First-principles data

[RPBE//rev-vdW-DF2] bond-breaking step CH₃CH₂OH* → CH₃CH₂O* + hydrogen adatom on iridium (111) with a preadsorbed PF₃ density of 2.9 nm⁻², surface cell area 1.03 nm²: activation barrier from the adsorbed reactant = 0.90 eV, reverse activation barrier from the separately adsorbed products = 0.42 eV, energy of the transition state less that on the clean surface, both relative to the gas = 0.09 eV
[RPBE//rev-vdW-DF2] cleavage of CH₃CH₂I* into C₂H₅* and I* on the (0001) face of ruthenium predosed with 1.9 chd per square nanometre, 1.59 nm² cell, chd: 1,3-cyclohexadiene (remark: further bonds break past the saddle): activation barrier from the adsorbed reactant = 0.20 eV, reverse activation barrier from the separately adsorbed products = 1.38 eV
[rev-vdW-DF2] elementary step Si₃H₈* → SiH₃SiHSiH₃* + H* on NbSi₂(10-12) (Si termination) with CH₃O pre-adsorbed at 7.8 per nm², surface cell area 1.53 nm² (remark: this method missed its lab check on clean surfaces' barriers; the surface itself rearranges; an adsorbed state may be short-lived; it may split as it lands; the barrier may be too low, as DFT didn't follow the whole path): activation barrier from the adsorbed reactant = 1.96 eV
[r2SCAN+rVV10//rev-vdW-DF2] the reaction HCl* → Cl* + H* on Al-terminated Al3Ta(110) precovered with 8.6 Cl per nm², 1.4 nm² cell (remark: the same calculation in rev-vdW-DF2 missed its lab check on clean surfaces' barriers; the surface itself rearranges; the layer has a lower arrangement that the search missed; may include a further rebuilding of the surface): activation barrier from the adsorbed reactant = 0.77 eV
[optB88-vdW//rev-vdW-DF2] bromine transfer from adsorbed SiH₃Br to the Si-terminated HfSi(210) surface (b < c < a setting) to form adsorbed SiH₃ (remark: the same calculation in rev-vdW-DF2 missed its lab check; it probably has a faster way to split): activation barrier from the adsorbed reactant = 0.40 eV, energy of the transition state relative to the gas-phase reactant = -1.27 eV
[optB88-vdW//rev-vdW-DF2] bond-breaking step that turns adsorbed CoH(PF₃)₃ into adsorbed Co(PF₃)₃ plus hydrogen adatom on Co/Si-terminated CoSi₂(110) (remark: the same calculation in rev-vdW-DF2 missed its lab check): activation barrier from the adsorbed reactant = 0.28 eV
[RPBE//rev-vdW-DF2] bond-breaking step that turns adsorbed AlCl₃F into adsorbed AlCl₂F plus chlorine adatom on Al/Ru-terminated RuAl(110): activation barrier from the adsorbed reactant = 0.38 eV
[r2SCAN+rVV10//rev-vdW-DF2] reaction MoH2Cp2* → MoHCp2* + H* on Mo(110) (remark: the same calculation in rev-vdW-DF2 missed its lab check; an adsorbate's ring lies on the surface, and has nearly left its metal; it probably has a faster way to split): activation barrier from the adsorbed reactant = 0.15 eV